{"compound": "amorphous InGaZnO4", "system": "Zn atom (bonded to 4 O at 1.94 to 2.06 Å), non-defective cell, melt-quench realization 4", "method": "DFT (r2SCAN)", "remark": "such values missed their lab check; a learned potential made the glass", "⁶⁷Zn C_Q [MHz]": 19.1, "EFG asymmetry parameter η": 0.53}